Calculated properties

Calculations on FeNi2S4 [C2/m] with PBEsol yield a mean distance from the Ni site to its 6 nearest neighbours of 2.304 Å. Calculations on RbLiZnTe2 [I-4m2] with PET-OMAD-S (machine-learned potential) yield a shear modulus (Hill average) of 13.27 GPa, a Young's modulus (Hill average) of 33.45 GPa, an elastic constant C11 of 53.78 GPa, an elastic constant C12 of 8.85 GPa, an elastic constant C13 of 12.93 GPa and an elastic constant C33 of 35.00 GPa.